DFT results

pyrochlore Tb₂Ru₂O₇ by r2SCAN meta-GGA => averaged Tb self-IFC 201 N/m, averaged Ru self-IFC 441 N/m, averaged O self-IFC 202 N/m
Ba1 O7 Si2 Zr1 in P2₁/c, no. 14 by r2SCAN meta-GGA => averaged Ba self-IFC 103 N/m, averaged Zr self-IFC 371 N/m, averaged Si self-IFC 734 N/m, averaged O self-IFC 299 N/m
Ca1 Fe1 La1 Ni1 O6 in Pc, no. 7 by r²SCAN+U => averaged Ca self-IFC 100 N/m, averaged La self-IFC 169 N/m, averaged Ni self-IFC 260 N/m, averaged Fe self-IFC 384 N/m, averaged O self-IFC 147 N/m
Co1 Rb2 Se2 in Ibam, no. 72 by r²SCAN+rVV10 => averaged Rb self-IFC 31 N/m, averaged Co self-IFC 109 N/m, averaged Se self-IFC 83 N/m
La6 O12 Ta1 in R3̄, no. 148 by r2SCAN meta-GGA => averaged La self-IFC 146 N/m, averaged Ta self-IFC 306 N/m, averaged O self-IFC 122 N/m
Ba1 O6 W2 in C2/m, no. 12 by r²SCAN+U => averaged Ba self-IFC 77 N/m, averaged W self-IFC 560 N/m, averaged O self-IFC 228 N/m
Ba2 P3 Zn2 in C2/m, no. 12 by r²SCAN+rVV10 => averaged Ba self-IFC 79 N/m, averaged Zn self-IFC 75 N/m, averaged P self-IFC 111 N/m
Ba2 O10 Ta2 Te1 in Pbca, no. 61 by r2SCAN meta-GGA => averaged Ba self-IFC 80 N/m, averaged Ta self-IFC 597 N/m, averaged Te self-IFC 747 N/m, averaged O self-IFC 233 N/m
Ga2 Ni1 Te4 in P1, no. 1 by r²SCAN+rVV10 => averaged Ni self-IFC 111 N/m, averaged Ga self-IFC 119 N/m, averaged Te self-IFC 110 N/m
tetragonal As₂O₅ by r2SCAN meta-GGA => averaged As self-IFC 652 N/m, averaged O self-IFC 302 N/m
PbFCl-type PrOCl by r2SCAN meta-GGA => averaged Pr self-IFC 201 N/m, averaged O self-IFC 168 N/m, averaged Cl self-IFC 57 N/m
As2 Ba2 Cu1 O8 in C2/m, no. 12 by r2SCAN meta-GGA => averaged Ba self-IFC 95 N/m, averaged Cu self-IFC 226 N/m, averaged As self-IFC 790 N/m, averaged O self-IFC 246 N/m